r2SCAN+rVV10 gives the 237Np Mössbauer resonance in K2Y2NpSe6 (potassium yttrium neptunium selenide) (C2/m) a Np Mössbauer isomer shift with respect to NpAl2 of -1 mm/s.
r²SCAN predicts that NiPt2Zn (I4/mmm) has a logarithmic derivative of the magnetic moment with respect to volume of 0.67 and a bulk modulus of 212 GPa.